Simulation summary

When diffusion of the Si self-interstitial along the coincidence interface of C54 TiSi2(001) with N-terminated wurtzite AlN(000-1) (matched at 4:9 surface cells, rotated by 0.1°, AlN strained by 2.5% and 1.9%, with a the shortest axis and c the longest) is calculated with RPBE (remark: the same calculation in r2SCAN missed its lab check; an idealized interface), the segregation energy from the same defect in bulk TiSi2 (negative if bound) is -2.79 eV.